[r2SCAN with semicore states] low-density amorphous InGaZnO₄ (5.53 g/cm³), In atom (bonded to 5 O at 2.05 to 2.34 Å), undefected host, quenched structure no. 7 (remark: such values missed their lab check, which had only other elements; a learned potential made the glass): ¹¹⁵In nuclear quadrupole coupling constant (C_Q) = -300 MHz